Calculated properties

Task: estimate the ωB97M-V//r2SCAN+rVV10 result for SiMe3(NMe2) adsorbed on bare tetragonal SrTiO3(001), TiO2-ended (coverage 0.83 per nm², reacted: split into SiC4H12N (on O and Ti) and CH3 (on Ti), 1 Si-C bond opened) (remark: not checked against measurements; the real surface's reconstruction is left out; other products may be lower).
Answer: E_ads for reactive adsorption from the gas phase (negative if exothermic) -1.90 eV

Task: estimate the ωB97M-V//r2SCAN+rVV10 result for Zr(NMe2)4 adsorbed on Ge(100)-(2×1), with one OH and one H on each dimer, and every OH on the same side of the row (coverage 0.78 per nm², reacted: ZrC8H25N4 (with H from the surface, on O)) (remark: not checked against measurements; other products may be lower).
Answer: E_ads for reactive adsorption from the gas phase (negative if exothermic) -2.79 eV

Q: What does rev-vdW-DF2//r2SCAN+rVV10 give for ZnEt2 adsorbed on hydroxylated rutile SnO2(110), with 4.7 terminal OH and 4.7 bridging OH per nm² (coverage 0.78 per nm², reacted: split into ZnC2H5 (on O) and C2H5 (on O), 1 Zn-C bond opened) (remark: not checked against measurements; electrons probably enter the slab's conduction band, so it's sensitive to the cell and method; depends on the slab's thickness; other products may be lower)?
A: The E_ads for reactive adsorption from the gas phase (negative if exothermic) is -1.55 eV.

Task: estimate the HSE06-D3//r2SCAN+rVV10 result for ZnEt2 adsorbed on bare anatase TiO2(001) (coverage 0.78 per nm², reacted: split into ZnC2H5 (on O and Ti) and C2H5 (on Ti), 1 Zn-C bond opened) (remark: not checked against measurements; the real surface's reconstruction is left out; the surface is metastable, as it has a lower form; other products may be lower).
Answer: E_ads for reactive adsorption from the gas phase (negative if exothermic) -2.51 eV

Q: What does RPBE-D3//r2SCAN+rVV10 give for InMe3 adsorbed on bare β-Si3N4(10-10) (coverage 0.76 per nm², reacted: split into InCH3 (on N) and 2 × CH3 (on Si), 2 In-C bonds opened) (remark: not checked against measurements)?
A: The E_ads for reactive adsorption from the gas phase (negative if exothermic) is -6.70 eV.